DFT results

## single Sc atom on free-standing ML 1T-TiS2 with a top-bottom S vacancy pair at the shortest possible separation
RPBE on r2SCAN+rVV10 geometries results
remark: the same calculation in r2SCAN+rVV10 missed its lab check; the empty opening is metastable
ETS (through-sheet penetration, free atom = 0): -3.70 eV
energy relative to an adatom on the pristine sheet at the transition state for passing through: 1.85 eV